Computed values

| Formula | Symmetry | System | Theory | Remark | Result |
|---|---|---|---|---|---|
| Cu6NbVTe8 | P-42m, no. 111 | vacant vanadium site (Va_V) | r²SCAN+rVV10 with HSE06 band edges | further charges may be stable | number of unpaired electrons in the 0 charge state 1; number of unpaired electrons in the -1 charge state 2; number of unpaired electrons in the -2 charge state 3 |
| SrAl2GeO6 | C2/c, no. 15 | native oxygen interstitial (O_i) | r²SCAN with HSE06 band edges | - | number of unpaired electrons in the +2 charge state 0.00; number of unpaired electrons in the +1 charge state 1; number of unpaired electrons in the 0 charge state 0.00; number of unpaired electrons in the -2 charge state 0.00 |
| Li2Ba2SbAs | P-6m2, no. 187 | vacant antimony site (Va_Sb) | r²SCAN+rVV10 with HSE06 band edges | further charges may be stable | number of unpaired electrons in the +2 charge state 1; number of unpaired electrons in the +1 charge state 0.00 |
| In2AlSb3 | I-4m2, no. 119 | native antimony interstitial (Sb_i) | r²SCAN+rVV10 with HSE06 band edges | - | number of unpaired electrons in the +2 charge state 1; number of unpaired electrons in the +1 charge state 0.00; number of unpaired electrons in the 0 charge state 1; number of unpaired electrons in the -1 charge state 0.00 |
| AuAsOS | P21, no. 4 | nitrogen substitutional on oxygen (N_O), Wyckoff position 2a (0.3, 0.63, 0.62) | r²SCAN with HSE06 band edges | further charges may be stable | number of unpaired electrons in the 0 charge state 1; number of unpaired electrons in the -1 charge state 0.00 |
| MgCd2S3 | Imm2, no. 44 | vacant magnesium site (Va_Mg) | r²SCAN with HSE06 band edges | further charges may be stable | number of unpaired electrons in the +4 charge state 0.00; number of unpaired electrons in the +2 charge state 0.00; number of unpaired electrons in the -1 charge state 1; number of unpaired electrons in the -2 charge state 0.00 |
| CdZn4O5 | I-4m2, no. 119 | chromium substitutional on zinc (Cr_Zn), Wyckoff position 4e at (0, 0, 0.39) | r²SCAN with HSE06 band edges | further charges may be stable | number of unpaired electrons in the +3 charge state 1; number of unpaired electrons in the +2 charge state 2 |
| Al7BN8 | Cm | V on Al's site, site 4b at 0.34 0.24 0.17 | r²SCAN with HSE06 band edges | - | number of unpaired electrons in the +2 charge state 0.00; number of unpaired electrons in the +1 charge state 1; number of unpaired electrons in the 0 charge state 2; number of unpaired electrons in the -1 charge state 3; number of unpaired electrons in the -2 charge state 2 |
| Ba2Mg(BO3)2 | R-3m, no. 166 | vacant barium site (Va_Ba) | r²SCAN with HSE06 band edges | further charges may be stable | number of unpaired electrons in the -1 charge state 1; number of unpaired electrons in the -2 charge state 0.00 |
| wurtzite MgTe | P63mc | interstitial Mg | r²SCAN+rVV10 with HSE06 band edges | - | number of unpaired electrons in the +2 charge state 0.00; number of unpaired electrons in the +1 charge state 1; number of unpaired electrons in the 0 charge state 0.00 |
| TiO2(B) | C2/m | interstitial O | r²SCAN with HSE06 band edges | - | number of unpaired electrons in the +3 charge state 1; number of unpaired electrons in the +2 charge state 0.00; number of unpaired electrons in the +1 charge state 1; number of unpaired electrons in the 0 charge state 0.00; number of unpaired electrons in the -2 charge state 0.00 |
| GaSe | P-6m2, no. 187 | antimony substitutional on selenium (Sb_Se), on the 2i site with fractional coordinates 2/3, 1/3, 0.15 | r²SCAN+rVV10 with HSE06 band edges | - | number of unpaired electrons in the 0 charge state 1; number of unpaired electrons in the -1 charge state 0.00 |